When monoclinic Cd1 Mg2 Pb1 Se6 Zn2 (space group #8) is calculated with r2SCAN (remark: doubtful: the cell and its end members may not have kept one structure), the formation energy referenced to the Cm phases of PbCd3Zn2Se6 and PbMg3Zn2Se6 is -2.417 meV/atom.
When monoclinic Cd2 Mg1 Pb1 Se6 Zn2 (space group #8) is calculated with WC (remark: doubtful: it includes the strain energy of another functional's geometry), the formation energy referenced to the Cm phases of PbCd3Zn2Se6 and PbMg3Zn2Se6 is 0.853 meV/atom.